Computed values

- LiIr3 in Imm2, r2SCAN structure, axes a < c < b: DFT (r2SCAN) ballistic conductance per area (across the (001) plane) 0.835 ×10¹⁵ S/m², ballistic conductance per area (across the (100) plane) 1.17 ×10¹⁵ S/m², ballistic conductance per area (across the (010) plane) 0.707 ×10¹⁵ S/m², ballistic conductance per area (across the (110) plane) 1.15 ×10¹⁵ S/m², ballistic conductance per area (across the (101) plane) 1.10 ×10¹⁵ S/m², ballistic conductance per area (across the (011) plane) 0.840 ×10¹⁵ S/m²